Compound & Space group & Case & Functional & Remark & Electron affinity χ [eV] \\
\hline
PtSnS₃Se & Cm & free-standing 2D crystal, 1L & HSE06+D3(BJ) & doubtful & 4.51 \\
(010) Nb₂FeO₆ surface & C2/m & 3.7 Å thick layer & HSEsol & - & 3.42 \\